Simulation summary

Compound	Method	Result
SiFCH3* on Mo(110)	rev-vdW-DF2	shortest C–Mo bond length between adsorbate and surface 2.67 Å; shortest Si–Mo bond length between adsorbate and surface 2.46 Å; d_max(C-H) within the adsorbate 1.13 Å; internal C-Si bond length of the adsorbate 1.92 Å; internal Si-F bond length of the adsorbate 1.63 Å
CpH adsorbed on Mo/N-terminated β-Mo2N(001)	rev-vdW-DF2	shortest C–Mo bond length between adsorbate and surface 2.22 Å; shortest H–Mo bond length between adsorbate and surface 2.11 Å; internal C-H bond length of the adsorbate 1.14 Å; longest C-C bond length in the adsorbate 1.53 Å